First-principles data

| compound | space group | system | functional | remark | result |
|---|---|---|---|---|---|
| InGaZnO4 quenched into the amorphous state at 3 K ps⁻¹ | - | O atom (neighbours Ga at 1.90 Å (which has 3 O), Zn at 1.97 Å (4 O), In at 2.14 Å (5 O); 1.94 Å from the defect) at an O vacancy holding one H (charge -1; as H on metal; the missing O was bonded to 3 Ga; nearest metals Ga at 1.9 Å, Ga at 2.4 Å, Ga at 2.5 Å, Ga at 2.7 Å and Zn at 3.4 Å) | LAK ΔSCF on r2SCAN geometries | not checked against measurements; a learned potential made the glass; it may ionize in a larger cell; metals trap two of the electrons, and in HSE06 such forms are almost never as stable as charge +1; without the cell's charged background, about 0.2 eV higher per unit of positive charge | O 1s BE shift vs. mean O BE of the defect-free film -0.86 eV |
| α-quartz silica | P3221, No. 154 | Mg_Si-C_Si associate, charge -2, atom: O with 1 C at 1.28 Å and 1 Mg at 1.93 Å, 1.3 Å from the defect | PBEsol ΔSCF on r2SCAN geometries | such values missed their lab check | change in oxygen 1s binding energy from its perfect-crystal value -3.06 eV |